crystal  symmetry  case  experiment  method  result
CdCuO2  P2/c  -  -  r2SCAN+U  density 7.40 g/cm³; energy above competing phases 29 meV/atom
Sb3Te5  R-3m  -  -  r2SCAN+rVV10  density 6.52 g/cm³; energy above competing phases 59 meV/atom; cohesive energy 2.67 eV/atom; states at Fermi level 0.54 per eV per atom
CoO6PdZr  P-1  -  -  r2SCAN+U  density 5.62 g/cm³; energy above competing phases 94 meV/atom
CNb3Ti2  C2  -  -  r2SCAN  density 6.87 g/cm³; energy above competing phases 20 meV/atom; cohesive energy 6.40 eV/atom
WZr  P321  -  -  r2SCAN  density 11.63 g/cm³; energy above competing phases 23 meV/atom; cohesive energy 6.91 eV/atom; states at Fermi level 0.57 per eV per atom
Li5BiO  Pna21  -  -  r2SCAN+rVV10  density 4.08 g/cm³; energy above competing phases 18 meV/atom; cohesive energy 3.12 eV/atom
BaO3Rh  Pnma  -  -  r2SCAN  density 6.48 g/cm³; cohesive energy 5.05 eV/atom; states at Fermi level 0.315 per eV per atom
Al2FeGe  Cmc21  -  -  r2SCAN  density 5.30 g/cm³; cohesive energy 4.01 eV/atom; states at Fermi level 0.27 per eV per atom
Bi2InTe3  R-3m  -  -  r2SCAN+rVV10  density 7.02 g/cm³; energy above competing phases 42 meV/atom; cohesive energy 2.80 eV/atom; states at Fermi level 0.12 per eV per atom
BaK3Mo2Nb2O12  Fdd2  -  -  PBEsol  density 5.46 g/cm³; energy above competing phases -1 meV/atom; states at Fermi level 0.24 per eV per atom
Pt2Se2Sn  P63/mmc  spin polarization neglected  -  r2SCAN+rVV10  density 10.92 g/cm³; cohesive energy 4.59 eV/atom; states at Fermi level 0.60 per eV per atom
BBiNi  C2/c  -  -  r2SCAN+rVV10  density 9.62 g/cm³; energy above competing phases 89 meV/atom; cohesive energy 4.67 eV/atom; states at Fermi level 0.38 per eV per atom
O3-type FeNaO2  -  -  FeNaO2 (phase not stated): density = 4.05 g/cm³  r2SCAN+U+rVV10  density 4.38 g/cm³; energy above competing phases -72 meV/atom
Co2Sb2Se5  Pmc21  spin polarization neglected  -  r2SCAN+rVV10  density 6.65 g/cm³; cohesive energy 3.45 eV/atom; states at Fermi level 0.268 per eV per atom
Ca2CoPd2Si  C2/m  -  -  PBEsol  density 6.29 g/cm³; energy above competing phases 100 meV/atom; states at Fermi level 0.47 per eV per atom
O4ScSrY  P-62m  -  -  r2SCAN  density 5.13 g/cm³; cohesive energy 6.64 eV/atom
CaO5SrW  P212121  -  -  r2SCAN  density 6.17 g/cm³; cohesive energy 6.21 eV/atom
CdMoTe2  Cm  -  -  r2SCAN+rVV10  density 6.35 g/cm³; energy above competing phases 24 meV/atom; cohesive energy 3.45 eV/atom; states at Fermi level 0.21 per eV per atom
BeGa2GeN4  Pc  -  -  r2SCAN  density 5.61 g/cm³; energy above competing phases 11 meV/atom; cohesive energy 4.76 eV/atom
O7Si2W2  C2/m  -  -  r2SCAN+U  density 6.85 g/cm³; energy above competing phases 144 meV/atom
Cd4Zn7CoMo12O48  P1  -  -  r2SCAN+U  density 4.73 g/cm³; energy above competing phases 30 meV/atom
AuSb5Ti3  P-1  -  -  r2SCAN+rVV10  density 8.40 g/cm³; energy above competing phases 54 meV/atom; cohesive energy 4.02 eV/atom; states at Fermi level 0.30 per eV per atom
Co2NbTe6  C2/m  -  -  r2SCAN+rVV10  density 7.52 g/cm³; energy above competing phases 18 meV/atom; cohesive energy 3.82 eV/atom; states at Fermi level 0.42 per eV per atom
Au4Cu2La  C2/c  -  -  r2SCAN  density 13.61 g/cm³; energy above competing phases 58 meV/atom; cohesive energy 4.05 eV/atom; states at Fermi level 0.41 per eV per atom